First-principles data

Calculations on an O vacancy with 2 N in place of 2 O beside it near the interface of amorphous Al2O3 on bixbyite In2O3(001) (at a depth of 0.0 Å from interface 1 in bixbyite In2O3) with TASK (remark: one site in one model; shallow levels aren't counted; the defect moves or rebonds away from this site; includes a wider rearrangement of the stack) yield a stable defect charge at EF = 0, with EF measured from the VBM of bixbyite In2O3 of 4 e and a thermodynamically stable charge state q at EF = Ec of bixbyite In2O3 of 0.00 e.